Relaxed structures from a DFT study of the reaction O-H* + ZnEt2 → O-ZnEt* + C2H6 (first ligand exchange) on β-Si3N4(0001) with 6.0 OH and 6.0 NH per nm²

They can include metastable forms and reference structures, such as a clean host or a free molecule. Learned potentials proposed many of the starting structures, and made any amorphous part.

A slab (C2H40N60O9Si45Zn), relaxed in r2SCAN+rVV10 with the first 60 atoms held:
157
Lattice="13.1581 0 0 -6.5791 11.3953 0 0 0 25" pbc="T T F"
H 10.907 0.976 6
H 6.859 1.361 6
H 1.971 1.461 6
H 4.328 4.775 6
H 0.28 5.159 6
H 8.55 5.26 6
H -2.251 8.573 6
H 6.859 8.958 6
H 1.971 9.058 6
H 4.546 1.866 6.36
H -0.657 2.727 6.36
H 9.269 3.005 6.359
H -2.033 5.664 6.36
H 5.922 6.525 6.36
H 2.689 6.803 6.359
H 4.546 9.463 6.36
H -0.657 10.323 6.36
H -3.89 10.602 6.359
N 8.772 0 7.197
Si 10.487 0.212 7.197
Si 7.731 1.379 7.197
Si 1.52 2.207 7.197
N -0.203 2.392 7.197
N 4.609 2.426 7.197
N 8.752 2.779 7.197
N 2.193 3.798 7.197
Si 3.908 4.011 7.197
Si 1.152 5.177 7.197
Si 8.099 6.006 7.197
N -1.97 6.225 7.197
N 6.376 6.191 7.197
N 2.173 6.577 7.197
N -4.386 7.597 7.197
Si -2.672 7.809 7.197
Si 7.731 8.975 7.197
Si 1.52 9.804 7.197
N -0.203 9.989 7.197
N 4.609 10.023 7.197
N -4.406 10.375 7.197
N 4.386 0 8.649
N 10.985 1.02 8.649
N 1.97 1.372 8.649
N 6.783 1.406 8.649
Si 5.059 1.591 8.649
Si -1.152 2.42 8.649
Si 9.251 3.586 8.649
N -2.193 3.799 8.649
N 4.406 4.818 8.649
N 0.203 5.205 8.649
N 8.549 5.171 8.649
Si -1.52 5.389 8.649
Si 5.427 6.218 8.649
Si 2.672 7.384 8.649
N 4.386 7.597 8.649
N -2.173 8.617 8.649
N 1.97 8.969 8.649
N 6.782 9.003 8.649
Si 5.059 9.188 8.649
Si -1.152 10.017 8.649
Si -3.908 11.183 8.649
N 8.772 0.001 10.122
Si 10.493 0.2 10.099
Si 7.739 1.391 10.098
Si 1.506 2.206 10.107
N -0.221 2.396 10.102
N 4.614 2.408 10.099
N 8.767 2.79 10.1
N 2.193 3.797 10.114
Si 3.912 3.996 10.096
Si 1.161 5.186 10.096
Si 8.084 6.007 10.099
N -1.97 6.205 10.099
N 6.359 6.196 10.1
N 2.185 6.589 10.099
N -4.386 7.597 10.123
Si -2.665 7.794 10.097
Si 7.741 8.99 10.096
Si 1.505 9.806 10.098
N -0.221 9.994 10.1
N 4.611 10.005 10.098
N -4.393 10.39 10.098
N 6.799 1.429 11.55
N 4.418 4.792 11.546
N 0.216 5.229 11.544
N -2.158 8.585 11.55
N 1.941 8.973 11.549
N 6.795 9.022 11.543
N 10.999 0.991 11.552
N 1.938 1.374 11.561
Si 5.076 1.587 11.563
Si -1.158 2.403 11.57
Si 9.247 3.601 11.564
N 8.52 5.17 11.551
Si -1.502 5.384 11.561
Si 5.413 6.201 11.562
Si 2.662 7.401 11.562
Si 5.074 9.179 11.558
Si -1.167 10.002 11.562
Si -3.918 11.205 11.566
N 4.386 0 11.661
N -2.191 3.795 11.665
N 4.383 7.593 11.661
N -4.374 10.291 12.944
Si 10.47 0.218 13.018
Si 7.73 1.357 13.017
N -0.169 2.414 12.986
N 4.566 2.443 12.971
N 8.761 2.729 12.97
Si 3.881 4.019 13.009
Si 1.152 5.154 13.007
Si 8.112 6.006 13.021
N -2.014 6.239 12.969
N 6.409 6.216 12.97
N 2.172 6.536 12.97
Si -2.692 7.814 13.014
Si 7.733 8.948 13.004
Si 1.534 9.812 13.016
N -0.17 10.017 12.971
N 4.558 10.03 12.969
Si 1.543 2.194 13.057
N 2.187 3.801 13.11
N 2.193 11.393 13.149
N 8.768 7.586 13.158
H 4.064 1.827 13.613
H 9.532 2.636 13.631
H -0.462 3.152 13.627
H -2.477 5.616 13.632
H 2.945 6.435 13.629
H 6.1 6.924 13.635
H 4.069 9.409 13.614
H -3.585 10.198 13.581
H -0.47 10.739 13.626
H 5.974 9.563 14.134
H 11.849 1.436 14.179
H 6 1.949 14.21
H -0.552 5.754 14.247
H 1.873 8.028 14.235
H -1.312 9.002 14.228
O 10.951 1.082 14.315
O 6.739 1.325 14.313
O 2.087 1.422 14.339
H 8.445 4.225 14.25
O 4.333 4.889 14.316
O 0.171 5.111 14.314
H 5.254 5.188 14.255
O 8.631 5.174 14.325
O -2.229 8.688 14.316
O 2.058 8.979 14.318
O 6.732 8.968 14.295
Zn 1.958 0.062 15.501
H -4.172 8.371 16.181
H 7.374 8.71 16.785
C -4.725 8.876 16.974
C -4.386 10.362 17.048
H -3.329 10.497 17.302
H -4.47 8.384 17.917
H -4.949 10.848 17.851

A slab (C2H40N60O9Si45Zn), relaxed in r2SCAN+rVV10 with the first 60 atoms held:
157
Lattice="13.1581 0 0 -6.5791 11.3953 0 0 0 25" pbc="T T F"
H 10.907 0.976 6
H 6.859 1.361 6
H 1.971 1.461 6
H 4.328 4.775 6
H 0.28 5.159 6
H 8.55 5.26 6
H -2.251 8.573 6
H 6.859 8.958 6
H 1.971 9.058 6
H 4.546 1.866 6.36
H -0.657 2.727 6.36
H 9.268 3.005 6.359
H -2.033 5.664 6.36
H 5.922 6.525 6.36
H 2.69 6.803 6.359
H 4.546 9.463 6.36
H -0.657 10.323 6.36
H -3.89 10.602 6.359
N 8.772 0 7.197
Si 10.487 0.212 7.197
Si 7.731 1.378 7.197
Si 1.52 2.207 7.197
N -0.203 2.392 7.197
N 4.609 2.426 7.197
N 8.752 2.779 7.197
N 2.193 3.798 7.197
Si 3.908 4.011 7.197
Si 1.152 5.177 7.197
Si 8.099 6.006 7.197
N -1.97 6.225 7.197
N 6.376 6.19 7.197
N 2.173 6.577 7.197
N -4.386 7.597 7.197
Si -2.672 7.809 7.197
Si 7.731 8.975 7.197
Si 1.52 9.804 7.197
N -0.203 9.989 7.197
N 4.609 10.023 7.197
N -4.406 10.375 7.197
N 4.386 0 8.649
N 10.985 1.02 8.649
N 1.97 1.372 8.649
N 6.782 1.406 8.649
Si 5.059 1.591 8.649
Si -1.152 2.42 8.649
Si 9.251 3.586 8.649
N -2.193 3.798 8.649
N 4.406 4.818 8.649
N 0.203 5.205 8.649
N 8.549 5.171 8.649
Si -1.52 5.39 8.649
Si 5.427 6.218 8.649
Si 2.672 7.384 8.649
N 4.386 7.597 8.649
N -2.173 8.617 8.649
N 1.97 8.969 8.649
N 6.782 9.003 8.649
Si 5.059 9.188 8.649
Si -1.152 10.017 8.649
Si -3.908 11.183 8.649
N 8.772 0.001 10.123
Si 10.493 0.2 10.099
Si 7.739 1.391 10.099
Si 1.508 2.208 10.104
N -0.22 2.397 10.102
N 4.613 2.408 10.1
N 8.768 2.789 10.1
N 2.193 3.799 10.113
Si 3.912 3.996 10.096
Si 1.161 5.187 10.096
Si 8.084 6.007 10.099
N -1.97 6.205 10.099
N 6.359 6.195 10.099
N 2.185 6.59 10.099
N -4.385 7.596 10.122
Si -2.665 7.795 10.099
Si 7.741 8.988 10.095
Si 1.503 9.807 10.098
N -0.222 9.994 10.101
N 4.61 10.005 10.099
N -4.396 10.39 10.099
N 4.418 4.792 11.545
N 0.217 5.23 11.545
N 8.523 5.169 11.549
N 1.942 8.974 11.55
N 6.793 9.012 11.539
N 11.002 0.991 11.552
N 1.944 1.38 11.557
N 6.797 1.427 11.55
Si 5.074 1.586 11.565
Si -1.156 2.403 11.569
Si 9.248 3.601 11.563
Si -1.503 5.387 11.563
Si 5.414 6.2 11.561
Si 2.662 7.402 11.563
N -2.161 8.587 11.551
Si 5.075 9.178 11.558
Si -1.17 10.003 11.565
Si -3.924 11.203 11.569
N 4.381 -0.001 11.666
N -2.189 3.796 11.667
N 4.384 7.593 11.662
N -4.409 10.3 12.943
Si 10.472 0.218 13.017
Si 7.731 1.357 13.016
Si 1.551 2.202 13.048
N -0.165 2.413 12.989
N 4.566 2.444 12.972
N 8.762 2.728 12.968
Si 3.884 4.021 13.009
Si 1.153 5.159 13.006
Si 8.113 6.003 13.019
N -2.013 6.243 12.97
N 6.411 6.21 12.968
N 2.173 6.539 12.972
Si -2.694 7.82 13.018
Si 7.727 8.939 13.001
Si 1.533 9.813 13.017
N -0.169 10.018 12.97
N 4.564 10.031 12.97
N 2.19 3.807 13.108
N 8.768 7.583 13.154
N 2.195 11.393 13.15
H 4.073 1.828 13.621
H 9.531 2.636 13.631
H -0.451 3.164 13.619
H -2.475 5.621 13.633
H 2.947 6.437 13.629
H 6.104 6.919 13.634
H 4.075 9.409 13.616
H -3.673 10.288 13.645
H -0.474 10.732 13.632
H 11.847 1.459 14.151
H 6.005 1.95 14.217
H 1.873 8.032 14.239
H 5.979 9.527 14.168
O 10.959 1.085 14.312
O 6.744 1.325 14.316
O 2.113 1.424 14.328
H 8.444 4.224 14.251
O 4.334 4.89 14.317
O 0.173 5.11 14.314
H 5.255 5.189 14.255
O 8.633 5.173 14.325
H -0.551 5.752 14.25
O -2.236 8.684 14.326
O 6.728 8.916 14.295
H -1.319 8.993 14.252
O 2.058 8.982 14.32
Zn 1.527 0.236 15.53
H -4.638 8.638 16.248
H 6.608 10.193 16.848
C -5.51 10.499 16.99
C -4.602 9.275 17.132
H -3.558 9.552 17.293
H -5.483 11.112 17.896
H -4.911 8.665 17.986

A slab (C2H40N60O9Si45Zn), relaxed in r2SCAN+rVV10 with the first 60 atoms held:
157
Lattice="13.1581 0 0 -6.5791 11.3953 0 0 0 25" pbc="T T F"
H 10.907 0.976 6
H 6.859 1.361 6
H 1.971 1.461 6
H 4.328 4.775 6
H 0.28 5.159 6
H 8.55 5.26 6
H -2.251 8.573 6
H 6.859 8.958 6
H 1.971 9.058 6
H 4.546 1.866 6.36
H -0.657 2.727 6.36
H 9.268 3.005 6.359
H -2.033 5.664 6.36
H 5.922 6.525 6.36
H 2.69 6.803 6.359
H 4.546 9.463 6.36
H -0.657 10.323 6.36
H -3.89 10.602 6.359
N 8.772 0 7.197
Si 10.487 0.212 7.197
Si 7.731 1.378 7.197
Si 1.52 2.207 7.197
N -0.203 2.392 7.197
N 4.609 2.426 7.197
N 8.752 2.779 7.197
N 2.193 3.798 7.197
Si 3.908 4.011 7.197
Si 1.152 5.177 7.197
Si 8.099 6.006 7.197
N -1.97 6.225 7.197
N 6.376 6.19 7.197
N 2.173 6.577 7.197
N -4.386 7.597 7.197
Si -2.672 7.809 7.197
Si 7.731 8.975 7.197
Si 1.52 9.804 7.197
N -0.203 9.989 7.197
N 4.609 10.023 7.197
N -4.406 10.375 7.197
N 4.386 0 8.649
N 10.985 1.02 8.649
N 1.97 1.372 8.649
N 6.782 1.406 8.649
Si 5.059 1.591 8.649
Si -1.152 2.42 8.649
Si 9.251 3.586 8.649
N -2.193 3.798 8.649
N 4.406 4.818 8.649
N 0.203 5.205 8.649
N 8.549 5.171 8.649
Si -1.52 5.39 8.649
Si 5.427 6.218 8.649
Si 2.672 7.384 8.649
N 4.386 7.597 8.649
N -2.173 8.617 8.649
N 1.97 8.969 8.649
N 6.782 9.003 8.649
Si 5.059 9.188 8.649
Si -1.152 10.017 8.649
Si -3.908 11.183 8.649
N 8.773 0.004 10.116
Si 10.492 0.2 10.099
Si 7.738 1.39 10.102
Si 1.503 2.211 10.097
N -0.221 2.4 10.1
N 4.614 2.406 10.102
N 8.765 2.791 10.099
N 2.193 3.799 10.121
Si 3.915 3.993 10.099
Si 1.161 5.19 10.098
Si 8.082 6.005 10.098
N -1.967 6.21 10.1
N 6.357 6.192 10.101
N 2.187 6.59 10.1
N 8.767 7.595 10.121
Si -2.67 7.798 10.102
Si 7.738 8.986 10.094
Si 1.511 9.808 10.098
N -0.217 9.99 10.102
N 4.616 10.008 10.099
N -4.398 10.387 10.095
N 11 0.995 11.55
N 1.939 1.375 11.548
N 0.22 5.227 11.549
N 8.521 5.17 11.549
N 1.984 8.989 11.54
N 6.795 9.023 11.545
N 6.8 1.423 11.554
Si 5.081 1.578 11.567
Si -1.165 2.408 11.563
Si 9.243 3.597 11.565
N 4.415 4.788 11.551
Si -1.501 5.39 11.563
Si 5.412 6.198 11.563
Si 2.667 7.408 11.561
N -2.187 8.601 11.553
Si 5.073 9.184 11.562
Si -1.159 9.994 11.568
Si -3.912 11.204 11.552
N -2.194 3.802 11.665
N 4.39 7.593 11.665
N -2.195 11.389 11.654
N -0.146 9.959 12.932
Si 10.473 0.222 13.018
Si 7.722 1.344 13.031
Si 1.536 2.216 13.016
N -0.168 2.424 12.97
N 4.564 2.439 12.968
N 8.757 2.726 12.968
Si 3.889 4.014 13.018
Si 1.154 5.16 13.015
Si 8.111 6.01 13.01
N -2.011 6.249 12.973
N 6.408 6.208 12.973
N 2.18 6.532 12.963
Si -2.674 7.836 13.03
Si 7.73 8.954 12.999
Si 1.538 9.81 13.014
N 4.582 10.041 12.978
N -4.402 10.331 12.961
N 8.765 7.591 13.147
N 2.201 11.391 13.143
N 2.191 3.797 13.152
H 4.122 1.815 13.642
H 9.528 2.631 13.629
H -0.47 3.141 13.628
H -2.489 5.621 13.618
H 2.942 6.456 13.634
H 6.101 6.921 13.633
H 4.097 9.422 13.628
H -3.598 10.221 13.579
H -0.641 10.065 13.811
H 1.876 0.416 14.191
H 11.852 1.407 14.234
H 5.268 5.188 14.241
H -0.562 5.773 14.206
H 6.032 9.558 14.241
O 10.937 1.091 14.32
O 2.048 1.366 14.314
H 6.045 1.988 14.274
H 8.467 4.239 14.251
O 4.351 4.881 14.323
O 0.165 5.136 14.314
O 8.642 5.193 14.324
H 1.838 8.048 14.274
O -2.256 8.693 14.339
O 6.772 8.931 14.326
O 2.066 8.989 14.325
O 6.775 1.357 14.353
Zn -3.236 8.441 15.84
H 7.303 9.654 16.936
H 8.349 7.396 17.396
C -4.218 8.313 17.464
C -5.118 9.523 17.729
H -4.548 10.45 17.807
H -3.505 8.168 18.28
H 7.493 9.4 18.668
